monoclinic HfO2 (P21/c), point defect Mo_{Hf}, total spin moment of 0 μB in the +2 charge state and 1 μB in the +1 charge state by HISS (remark: such barriers missed their lab check, and real ones can be far lower) → classical barrier for electron capture at charge state +2 (configuration-coordinate diagram) 2.49 eV
bare α-Al2O3(0001), recoil ejection of Al from the surface, kick 25° from the outward normal at a random open azimuth to the Al atom, which has 3 Al-O bonds to the surface and is outermost, 1.37 nm² cell at 0 K, one trajectory after a recoil of 18.42 eV by r2SCAN molecular dynamics → aluminum height increase Δh at 52.48 fs 3.54 Å, aluminum height increase Δh at 64.92 fs 4.02 Å
elementary step Co(CH2CHCH2)(CO)* → Co(CO)* + CH2CHCH2* on the Co/Si termination of CoSi(100) in the presence of 12.8 preadsorbed Si atoms/nm², simulation cell of 1.17 nm² in the surface plane by optB88-vdW//rev-vdW-DF2 (remark: this method puts whole depositions too far uphill; the surface itself rearranges) → ΔE of reaction with adsorbates at infinite separation -0.78 eV
beta-Si3N4 (P63/m), Si on N's site, in its lowest form at each charge by DD-r2SCAN (remark: the supercell may bias an open shell's anisotropy; not checked against measurements) → lowest of the three principal elastic dipole components, charge +2, Fermi level pinned to the VBM (positive = lattice dilation) 3.9 eV, intermediate principal component of the defect elastic dipole in charge state +2, Fermi energy at the valence-band maximum, positive for a defect that expands the host 29.7 eV, most positive principal value of the elastic dipole tensor for charge state +2, Fermi level pinned at the VBM (positive for an expansive defect) 37.3 eV
gas-phase dissociative ionization e⁻ + SiMe(OEt)3 → SiMe(OEt)2 + OEt⁺ (rearranged) + 2 e⁻ by ωB97M-V//ωB97X-D3(BJ) (remark: not checked against measurements) → minimum energy thermochemically required for the reaction at 0 K 11.54 eV
the gas-phase reaction MoEt6 + NH3 → MoEt5(NH2) + C2H6 by transition-state theory on ωB97M-V//PBE0-D3(BJ) (remark: not checked against measurements; the barrier from the reactants' complex may be much higher) → log10(k′/s⁻¹), with k′ the pseudo-first-order rate constant at 100 Pa co-reactant and 200 °C -8.6, log10(k′/s⁻¹), with k′ the pseudo-first-order rate constant at 100 Pa co-reactant and 300 °C -6.6, log10(k′/s⁻¹), with k′ the pseudo-first-order rate constant at 100 Pa co-reactant and 400 °C -5.2
amorphous InGaZnO4, In atom (neighbours O at 2.14, 2.16, 2.18, 2.19, 2.23 and 2.27 Å; nearest metal Zn at 3.08 Å; 6.01 Å from the defect) at an O vacancy (charge +1; the missing O was bonded to 2 In, 1 Ga and 1 Zn; nearest metals Zn at 2.2 Å, In at 2.3 Å, In at 2.3 Å, Ga at 2.5 Å and Zn at 3.3 Å) by LAK on r2SCAN geometries (remark: not checked against measurements; a learned potential made the glass; the structure isn't a minimum in HSE06; it may ionize in a larger cell; the isotropic part lacks core polarization; this form is never the stable one in HSE06) → a_iso(¹¹⁵In) 63.0 MHz, ¹¹⁵In hyperfine coupling tensor principal component (smallest in magnitude) 61.9 MHz, ¹¹⁵In A-tensor principal value (middle by absolute value) 61.9 MHz, principal value of A(¹¹⁵In) with the largest magnitude 65.3 MHz
pristine W(110), (cyclopentadienyl)tris(dimethylamido)hafnium adsorbed on a full inhibitor layer of butylphosphonic acid (bound by BuPO3H2 → PC4H10O3* + ½ H2; 5.4 per nm²), less one molecule per cell,, 1.48 nm² supercell, gas pressure 10 Pa by transition-state theory on r2SCAN+rVV10 (remark: not checked against measurements; the reference layer relaxed to a lower form; with estimated vibrations) → log10(equilibrium coverage) of the molecularly adsorbed species at 250 °C, as a fraction of sites and with reactions neglected -10.1
HCl adsorbed on a free monolayer of WS2, coverage 0.72 per nm², intact by r2SCAN+rVV10 → q_ads (Bader, net) -0.02 e, change in vacuum level on adsorption 0.27 eV
pristine Co(0001), reaction Hf(NMe2)4 → Hf(NMe2)3* + NMe2* (Hf(NMe2)4 = tetrakis(dimethylamido)hafnium) at a full inhibitor layer of 3-hexyne (bound by hexyne → C6H9* + ½ H2; 3.4 per nm²), 1.47 nm² supercell, gas pressure 10 Pa by transition-state theory on rev-vdW-DF2//r2SCAN+rVV10 (remark: not checked against measurements; from a constrained structure, not a true saddle; with estimated vibrations) → log10 of the forward rate constant from the adsorbed state (s⁻¹) at 250 °C -25.3
Ge(OH)3–OGe(OH)3 + H2O (aqueous Ge–O cleavage assisted by NH3, GeO2 cluster model), 3 additional explicit H₂O, etchant at 1 mol L⁻¹, associative reaction path by ωB97M-V/C-PCM//B3LYP-D4 (remark: this method missed its lab check) → ΔG(separated reactants → reactant complex) at 25 °C 9.2 kJ mol⁻¹, ΔG‡(TS1) vs. separated reactants (Ge–O formation + H transfer, 25 °C) 20.8 kJ mol⁻¹, ΔG(separated reactants → intermediate adduct) at 25 °C -3.7 kJ mol⁻¹, free energy of the second transition state (Ge–O bond breaking) relative to the isolated reactants at 25 °C 31.4 kJ mol⁻¹, free energy of the product complex with respect to the isolated reactants at 25 °C 26.8 kJ mol⁻¹
monoclinic ZrO2 (P21/c), Rh on Zr's site, net spin 1 μB at charge -4 and 0 μB at charge -5, in a metastable form at charge -4 by HISS (remark: one charge is never the lowest (negative U); it has rearranged away from the named sites; a lower electronic state was found; one vibration describes it poorly; such barriers missed their lab check, and real ones can be far lower) → classical barrier for electron capture at charge state -4 (configuration-coordinate diagram) 0.17 eV, activation barrier for capture of an electron at charge -4, Marcus model 0.08 eV
gas-phase dissociative ionization e⁻ + NHtBu → (CH3)2CNH + CH3⁺ + 2 e⁻, parent molecule: tert-butylaminyl radical by PBE0-D3(BJ)//ωB97X-D3(BJ) (remark: not checked against measurements) → minimum energy thermochemically required for the reaction at 0 K 10.67 eV
gas-phase reaction Mo2Cl10 → 2 MoCl5 by PBE0-D3(BJ) (remark: not checked against measurements; a ground state's spin is unsure) → ΔH_diss(298 K) 57.4 kJ mol⁻¹, ΔS_reaction (T = 298 K, P = 1 bar) 194 J/(mol K)
O-covered Ir(111) (0.25 ML, fcc sites, 2×2), C atom (in C2F3O2; bonded to 2 O and C) of reacted CF3COOH (split into C2F3O2 (on Ir) and H (on O)), surface coverage 0.98 nm⁻² by PBEsol ΔSCF on r2SCAN+rVV10 geometries (remark: its lab check passed, but had no case like this; other products may be lower) → C 1s binding energy (referenced to the Fermi level, calibrated to one measured line) 287.31 eV
EI fragmentation HfCl4(C2H4) + e⁻ → [C2H4]⁺ + HfCl4 + 2e⁻ (gas phase) by B2GP-PLYP-D3(BJ)//ωB97X-D3(BJ) (remark: not checked against measurements) → minimum energy thermochemically required for the reaction at 0 K 10.51 eV
Ti at the fcc Cu Σ17(410)[001] symmetric tilt grain boundary, replacing Cu at the most compressed boundary site, coverage of one solute atom per 0.79 nm² by DFT (r2SCAN) (remark: this method missed its lab check) → E_seg vs. substitutional solute in bulk Cu (E_seg < 0: segregation favored) 0.58 eV
dissociative (e,2e) ionization of gas-phase Ru(OAc) to Ru⁺ and neutral OAc by CCSD(T)//ωB97X-D3(BJ) (remark: not checked against measurements; an atom's spin-orbit lowering may be too small) → minimum energy thermochemically required for the reaction at 0 K 10.91 eV
gas-phase reaction Hf(CH3O)(MeCp)2(CH3) + B(OH)(OSiH3)2 → Hf(OB(OSiH3)2)(MeCp)2(CH3) + CH3OH, second reactant: a molecular model of boron's hydroxyl; surface modeled: silica by transition-state theory with Eckart tunneling on r2SCAN-D4//ωB97X-D3(BJ) (remark: not checked against measurements; overstated, as the saddle lies below the reactants) → log₁₀[k_∞(100 °C)/(cm³ molec⁻¹ s⁻¹)] -16.6, log₁₀[k_∞(200 °C)/(cm³ molec⁻¹ s⁻¹)] -16.8, log₁₀[k_∞(300 °C)/(cm³ molec⁻¹ s⁻¹)] -16.9, log₁₀[k_∞(400 °C)/(cm³ molec⁻¹ s⁻¹)] -17.0
gas-phase dissociation InCl2(dmae) → InCl(dmae) + Cl, dmae: 2-dimethylaminoethoxo by r2SCAN-D4//ωB97X-D3(BJ) (remark: not checked against measurements) → D_0 3.96 eV
otherwise H-terminated Si(110), band of the bend of SiH bonded to Ge and two Si (2 modes per cell) at the reacting site before the step Cl* + H* → HCl(g) (at two bonded surface atoms (Ge-Cl and Ge-H)), lateral cell size 1.3 nm² by rev-vdW-DF2 (remark: not checked against measurements) → per-cell infrared absorption intensity for light polarized normal to the surface 1.8 km/mol
amorphous In-Ga-Zn-O (In:Ga:Zn = 2:1:1), O atom (neighbours Zn at 1.91 Å (which has 4 O), In at 2.09 Å (5 O), In at 2.16 Å (6 O), Ga at 2.31 Å (4 O); 2.34 Å from the defect) at an O vacancy (charge 0; the missing O was bonded to 1 In, 1 Ga and 2 Zn; nearest metals In at 1.5 Å, Ga at 1.8 Å, Zn at 1.8 Å, Zn at 2.8 Å and Ga at 3.7 Å) by HSE06 ΔSCF on r2SCAN geometries (remark: not checked against measurements; a learned potential made the glass) → ΔE_B(O 1s) with respect to the pristine-film O average 0.02 eV
dissociative (e,2e) reaction of gas-phase IrCl3Br leading to neutral IrCl2Br and the Cl⁺ ion by ωB97M-V//ωB97X-D3(BJ) (remark: not checked against measurements; a ground state's spin is unsure) → minimum energy thermochemically required for the reaction at 0 K 15.04 eV
organosilicate glass (SiCOH) with CH3/Si = 1 (Si22C22O33H66 model), reaction Si-CH3 + H2 → Si-H + CH4 of one molecule with one Si-CH3 bond, one bond chosen for a low TS, 1.86 Å long, coordination 2 O + 2 C at the attacked Si and 3 H + 1 Si at the leaving C, angles to the bond at that C 110°, 111°, 112° by transition-state theory on r2SCAN+rVV10 (remark: not checked against measurements; the glass is a bond-switching model; other bonds change too; no tunnelling or back reaction) → common logarithm of the preexponential factor A in s⁻¹ (T = 25 °C, zero-point contribution included) 10.4, log10 of the rate constant in s⁻¹ from the pre-reaction complex at 400 °C -10.9, base-10 logarithm of the per-bond reaction rate in s⁻¹ under equilibrium with the gas phase (p = 1 bar, T = 400 °C) -14.6, common logarithm of the preexponential factor A in s⁻¹ (T = 400 °C, zero-point contribution included) 10.4, log10 of the rate constant in s⁻¹ from the pre-reaction complex at 900 °C -2.0, base-10 logarithm of the per-bond reaction rate in s⁻¹ under equilibrium with the gas phase (p = 1 bar, T = 900 °C) -5.6
amorphous Si2N2O with 1.7 NH2, 3.4 OH and 3.4 NH per nm², SiH3Cl adsorbed, 1.18 nm² cell, gas at 10 Pa by transition-state theory on HSE06-D3(BJ)//r2SCAN+rVV10 (remark: not checked against measurements; one patch of a glass that a learned potential made; the slab has a lower form) → log10(equilibrium coverage) of the molecularly adsorbed species at 250 °C, as a fraction of sites and with reactions neglected -7.4
Si2Cl6 adsorbed on Si-terminated tetragonal MoSi2(112) precovered with 9.7 O per nm², 1.24 nm² cell by r2SCAN+rVV10//rev-vdW-DF2 (remark: the same calculation in rev-vdW-DF2 missed its lab check on clean surfaces; the surface itself rearranges; the layer rearranges into a lower form than its reference; the search may have missed a lower arrangement of the layer; may include a further rebuilding of the surface) → ΔE_ads (negative for stable adsorption) -0.71 eV, change in adsorption energy relative to the clean surface (positive = weaker binding) -0.12 eV
OH adsorbed on Mo(111) by RPBE//rev-vdW-DF2 (remark: the same calculation in rev-vdW-DF2 missed its lab check) → E_f (vs. H2O(g), H2(g)) -0.88 eV
methylated a-SiO2 representing SiOCH, with surface densities of 2.8 nm⁻² for Si-CH3 and 1.4 nm⁻² for OH, reaction O-H* + MoOCl4 → O-MoOCl3* + HCl, lateral cell area: 1.45 nm² by r2SCAN+rVV10 (remark: this method missed its lab check on barriers; one patch of a glass that a learned potential made; the slab may have a lower form) → activation barrier from the adsorbed state 0.69 eV, ΔE‡ relative to the separated reactants -0.11 eV
missing O atom near the interface of a HfO2 film on Si(001), 5.3 Å into the amorphous HfO2 from interface 1, the upper (001) face of Si against HfO2, at a site bonded to 3 Hf, Fermi level at the VBM of Si, against O2 molecules by HISS (remark: one site in one model; not checked against measurements) → E_f (q = +1) 4.80 eV, E_f (q = 0) 6.72 eV
amorphous In-Ga-Zn oxide (In:Ga:Zn = 1:4:1), Ga atom (bonded to 5 O at 1.84 to 2.00 Å), defect-free, quenched sample 2 by LAK on r2SCAN geometries (remark: such values missed their lab check; a learned potential made the glass) → C_Q(⁷¹Ga) 15.0 MHz
AlN, point defect C_{N}, total magnetization (μB): 0 for q = +5, 1 for q = +4, metastable minimum for q = +4 by hybrid DFT (HSE06) (remark: it has rearranged away from the named sites; an unsure charge correction; such energies were too low in their lab check) → vertical luminescence energy for conduction-band electron capture, initial defect charge +5 4.07 eV, vertical absorption energy for exciting a valence band electron to the defect at charge +5 1.52 eV
clean Ge(001)-2×1, reaction SiH3CH3(g) → SiH2CH3* + H* (dissociative adsorption; SiH2CH3 goes to the Sn atom and H to the Ge atom) at neighbouring atoms of two dimers in one row (bare Ge and bare Sn), 2.56 nm² cell by transition-state theory on r2SCAN+rVV10 (remark: this method missed its lab check on barriers) → decadic logarithm of the rate per available site in 1/s, from the gas phase over the barrier, at 1 Torr and 300 °C -0.6, decadic logarithm of the rate per available site in 1/s, from the gas phase over the barrier, at 1 Torr and 400 °C -0.2, decadic logarithm of the rate per available site in 1/s, from the gas phase over the barrier, at 1 Torr and 500 °C 0.1, log10 of the rate coefficient in s⁻¹ for crossing the barrier out of the adsorbed state at 300 °C 6.2, log10 of the rate coefficient in s⁻¹ for crossing the barrier out of the adsorbed state at 400 °C 7.1, log10 of the rate coefficient in s⁻¹ for crossing the barrier out of the adsorbed state at 500 °C 7.8